Simulation summary

1. Sn₂ZnNa₆ (C2/m, monoclinic), (010) surface plane, thickness t = 11.0 Å: r2SCAN meta-GGA electron affinity 3.02 eV
2. TiGeO₄ (P-42₁m, tetragonal), (001) surface plane, thickness t = 17.6 Å: HSE06 hybrid DFT theoretical E_gap 3.27 eV
3. RuCuAl4 (R-3m), (11-20) surface, 8.2 Å film: DFT (PBEsol) mean NN distance 2.458 angstrom, slab thickness between the outermost nuclei 6.238 angstrom, smallest interatomic separation 2.416 angstrom
4. SnSi₃ (P3m1, trigonal), (11-20) surface plane, 8.0 Å layer with hydrogen surface passivation: HSEsol theoretical E_gap 2.08 eV
5. L12-ordered CuAu₃: DFT (PBEsol) formation energy per atom -0.03 eV atom⁻¹ [measured: CuAu3 (phase not stated): formation enthalpy -16.1 kJ/mol (298 K)]
6. IrRh₃O₈ (C2/m, monoclinic): SCAN density of states within about 0.4 eV of the Fermi energy 0.528 states/eV per atom
7. Al₁₀WNb (P312, trigonal): DFT (PBE) lattice parameter along the a axis 4.960 angstrom, cell parameter along the c axis 8.961 angstrom
8. delta3-molybdenum mononitride, neutral interstitial H, in the nitrogen-rich limit, using a cell of 32 atoms: SCAN (remark: doubtful: it includes the strain energy of another functional's geometry) defect formation energy 2.34 eV